Crystal, Symmetry, Case, Theory, Remark, Threshold defect concentration (lowering the lattice thermal conductivity at 300 K by 10%) [cm⁻³], Threshold defect concentration (lowering the lattice thermal conductivity at 300 K by 50%) [cm⁻³]
4H-SiC, P63mc, "interstitial H, 4H polytype, charge -1, no free-carrier scattering, averaged over directions", r2SCAN + T-matrix and Boltzmann transport, this method missed its lab check on dopants that give free carriers; the defect's scattering is probably a little low, 1.1e+19, 2.5e+20